compound & symmetry & case & functional & remark & result \\
\hline
Y2ZnIn(110) surface & Fm-3m & 7.7 Å thick layer & r²SCAN & - & theoretical band gap 0.00 eV \\
Sc2Ge(001) surface & P4/nmm & 7.4 Å thick layer & HSE06 & doubtful: it includes the strain energy of another functional's geometry & γ_surf 0.98 J/m^2 \\
Hf2Ni2AlAs & I-42d & - & PBEsol & - & heat of formation -0.72 eV/atom \\
CdZnSiGeAs4 & I-4 & - & LDA & - & hole effective mass mh* harmonically averaged over directions 0.065 mₑ \\
Ca4SnGeTe6 & C2/m & - & r²SCAN & - & bulk modulus B 42 GPa \\
chalcopyrite CuBS2 & - & Ni_B center, 1 of 10 replaced & PBEsol & - & ΔE_sub 0.74 eV \\
1T-tantalum disulphide & P-3m1 & Ge_Ta center, 1 of 9 replaced & rVV10 & - & mean density of states in a window of roughly ±0.4 eV centred on EF 0.409 states/eV per atom \\
MnNi2Al3(110) surface & P4/mmm & 4.0 Å thick layer & HSE06 & doubtful: it includes the strain energy of another functional's geometry & γ_surf 1.54 J/m^2 \\
Sr2NiO3Cl & - & (100) slab, approximately 8 Å thick & optPBE-vdW & - & electron affinity χ 4.82 eV \\
HgZn5S3Se3 & Pmm2 & neutral Hg_S center (site 3 of 3), 24 atoms per supercell & HSEsol+SOC & - & theoretical HOMO-LUMO gap 0.156 eV \\
NbCoGe(11-20) surface & P63mc & 6.0 Å thick layer & PBEsol & - & theoretical band gap 0.00 eV \\
Sc3Pd2Ga4 & P-6 & - & HSE06 & - & mean density of states in a window of roughly ±0.4 eV centred on EF 0.265 states/eV per atom \\